Calculated properties

HSE06 run on W4Mo3 [R-3m], biaxially strained by +1.2% in the (0001) plane finished: volume = 15.9 Å³ per atom
PBEsol run on Ni3Mn3Ga2 [Pmmm] (remark: not the ground state) finished: volume = 11.8 Å³ per atom